Computed values

Task: estimate the SevenNet-l3i5 (machine-learned potential) result for L12 TaAl3.
Answer: lowest Γ-point phonon frequency excluding acoustic modes (imaginary reported as negative) 151.7 cm⁻¹

Task: estimate the DFT-HSE06 result for BaGa2SiN4 (space group I-42m).
Answer: calculated band gap E_g 1.4 eV

Task: estimate the PBEsol+D3(BJ) result for B4P3Sb (space group P3m1) (-0.5% uniaxial strain parallel to [1-100]).
Answer: V/N 13 Å3/atom

Task: estimate the DFT-PBEsol result for CsBiF4 (space group P4/mmm).
Answer: one-third of the trace of the high-frequency dielectric tensor 2.912, direction-averaged n(0) 1.707 and refractive index difference n_e − n_o -0.085

Q: What does DFT-r2SCAN give for YAu2Ge2 (space group I4/mmm) (at 6 gigapascals)?
A: The calculated band gap E_g is 0.0 eV.

Task: estimate the PET-OMat-S (machine-learned potential) result for NbMo4Si (space group Amm2).
Answer: G_VRH 48.20 GPa, E_VRH 134.6 GPa, frequency of the highest optical mode at Γ in the computed cell 280.5 cm⁻¹, ΔE_mix vs. Cmmm Nb5Si and Cmmm Mo5Si -2.328 meV atom⁻¹, ν_VRH 0.397 and polycrystalline longitudinal sound velocity 5.607 km/s

Task: estimate the HISS+SOC result for RbAlBiH (space group P3m1).
Answer: V/N 28 Å3/atom

Q: What does DFT-r2SCAN give for ordered Sn0.25Si0.75 (space group Cmcm) ((001) biaxial strain, ε_∥ = -3%, ε_⊥ = 0)?
A: The DOS within ~0.2 eV of E_F is 0.093 states/eV per atom, the E_strain is 26.82 meV atom⁻¹ and the direction-averaged in-plane stress σ_ip (positive for tension) is -6.496 GPa.

Task: estimate the DFT-PBEsol result for layered LiCoO2 (space group R-3m) (+2.4% uniaxial strain parallel to [1-100]).
Answer: E_strain 4.427 meV atom⁻¹ and uniaxial stress (tension positive) 7.465 GPa

Q: What does PET-MAD-S 1.6 (machine-learned potential) give for CaMgRh2N2 (space group Fmmm)?
A: The V/N is 14 Å3/atom.

Q: What does DFT-HSE06 give for Na4GaBr5 (space group I4/m)?
A: The calculated lowest direct bandgap is 3.822 eV.

Task: estimate the mBEEF result for B5N3PAs (space group Imm2).
Answer: calculated band gap E_g 0.8 eV

Q: What does rVV10 give for ZrVNb2N4 (space group P3m1)?
A: The V/N is 11 Å3/atom.

Q: What does DFT-PBEsol give for ordered HfTa0.5Nb1.5N3 (space group R32)?
A: The elastic stiffness coefficient c33 is 635.8 GPa, the elastic stiffness coefficient c44 is 170.8 GPa, the ν_VRH is 0.250, the polycrystalline longitudinal sound velocity is 7.050 km/s, the polycrystalline shear wave velocity is 4.071 km/s and the θ_D from the mean sound velocity is 609.9 K.

Q: What does DFT-HSE06 give for Ba3InO (space group Pm-3m)?
A: The V/N is 33 Å3/atom.

Q: What does PET-OMat-S (machine-learned potential) give for SrRhGeSi2 (space group I4mm)?
A: The V/N is 19 Å3/atom.

Task: estimate the DFT (LDA) result for In2B3As2Sb3 (space group Imm2).
Answer: V/N 21 Å3/atom

Task: estimate the HSE06+BSE result for Ba4Ta2O9 (space group P63/m) (remark: doubtful: differences from other cells or methods may come from unequal k-meshes, smearings or other settings).
Answer: E_b^exc of the direct-exciton ground state 1.058 eV

Task: estimate the DFT-PBEsol result for Ba2Ca2As2O (space group I4/mmm).
Answer: bulk elastic modulus 50 GPa

Q: What does revPBE0 give for two-layer pseudowollastonite (CaSiO3) (space group C2/c) ((001) biaxial strain, ε_∥ = +2%, ε_⊥ = 0)?
A: The calculated lowest direct bandgap is 7.379 eV.

Task: estimate the MS-PBEl result for VMoSiGe3 (space group Cm) (remark: doubtful: it includes the strain energy of another functional's geometry).
Answer: ΔE_mix vs. C2/m VMoSi4 and C2/m VMoGe4 17.22 meV atom⁻¹

Task: estimate the MACE-MPA-0 (machine-learned potential) result for CsLiSO4 (space group F-43m).
Answer: lowest Γ-point phonon frequency excluding acoustic modes (imaginary reported as negative) 46.25 cm⁻¹

Task: estimate the rVV10 result for PbBrI (space group R-3m) (at 3 gigapascals) (remark: without LO-TO splitting).
Answer: ω_max(Γ) 152 cm⁻¹

Task: estimate the DFT (LDA) result for Pd4Ag3Au (space group R-3m).
Answer: DOS within ~0.4 eV of E_F 0.612 states/eV per atom

Q: What does DFT-r2SCAN give for TiNbPt6 (space group P4/mmm)?
A: The V/N is 15 Å3/atom.

Task: estimate the HISS result for Ti2Te (space group P63/mmc).
Answer: calculated band gap E_g 0.0 eV

Q: What does DFT-r2SCAN give for CdPdAu6 (space group I4/mmm) (at 4 GPa)?
A: The V/N is 17 Å3/atom.

Task: estimate the DFT-HSE06 result for NaHg2AlS4 (space group I-42m).
Answer: mass density 4.945 g/cm^3, average nearest-neighbour interatomic distance 2.392 Å, lattice parameter a 6.074 Å, c lattice constant 10.55 Å and mean distance between the sodium site and the 4 closest atoms 2.720 Å

Task: estimate the AM05 result for YWN3 (space group Pm).
Answer: harmonic mean of the directional hole effective masses 0.349 m₀

Task: estimate the DFT-r2SCAN result for half-Heusler ZrIrSb (-1.2% equibiaxial strain in (001)).
Answer: mass density 10.75 g/cm^3, average nearest-neighbour interatomic distance 2.730 Å, shortest Sb–neighbor distance in the first coordination shell 2.730 Å, first-shell Sb bond distance (max.) 2.730 Å and lattice strain Δd/d_0 of the (001) planes 1.085 %

Q: What does HSE03 give for HfNbW2C4 (space group Cmmm) (on the lattice of HfNbTi2C4)?
A: The calculated band gap E_g is 0.0 eV.

Task: estimate the DFT-PBEsol result for ordered In0.6Al0.4P0.8Sb0.2 (space group Imm2).
Answer: lowest Γ-point phonon frequency excluding acoustic modes (imaginary reported as negative) 39.69 cm⁻¹, mean κ_lat (T = 300 K) 15.15 W/(m K) and direction-averaged lattice contribution to the thermal conductivity at 300 K with every element isotopically pure 15.22 W/(m K)